DFT results

formula	theory	minimum Al-Al bond length between adsorbate and surface [Å]	shortest Al–Sc bond length between adsorbate and surface [Å]	shortest N–Al bond length between adsorbate and surface [Å]	shortest Cl–Sc bond length between adsorbate and surface [Å]	Al–N bond distance in the adsorbate [Å]	C–N bond distance in the adsorbate [Å]
Al(N(CH$_3$)$_2$)Cl$_2$ fragment on the aluminum/Sc-terminated Al$_3$Sc(111) surface	rev-vdW-DF2	2.65	3.07	2.08	2.65	1.94	1.48